CsTlInNbTe4 (I222) by HSE (remark: doubtful: it includes the strain energy of another functional's geometry) => ΔE$_{mix}$ vs. I-42m CsTl$_{2}$NbTe$_{4}$ and I-42m CsIn$_{2}$NbTe$_{4}$ -1.972 meV per atom
HfFe$_{5}$S$_{6}$ (P-31m, trigonal) by AM05+SOC (remark: not the ground state) => calculated bandgap 0.0 eV
gamma-InSe (R3m), -3% biaxial strain in the (0001) plane by PET-OMat-S+D3(BJ) (machine-learned potential) => E$_{strained}$ − E$_{unstrained}$ 12.88 meV per atom, mean in-plane stress (negative in compression) -2.497 GPa
Na7SbO6 (R3) by evGW0@r2SCAN => calculated minimum direct band gap 4.597 eV
Ta$_{2}$Pd (P4/nmm, tetragonal) by vdW-DF-cx (remark: doubtful: it includes the strain energy of another functional's geometry) => ΔE$_{f}$ -0.3 eV per atom
NbW3 (Immm), at 2 GPa by r2SCAN+SOC => volume 16 Å3/atom
Zr$_{2}$HgN (Cmcm, orthorhombic) by vdW-DF3-opt1 => volume 17 Å3/atom
RbBaAs (P63/mmc) by DFT-LDA => directional harmonic mean hole mass ⟨1/m$_{h}$*⟩⁻¹ 0.150 m_e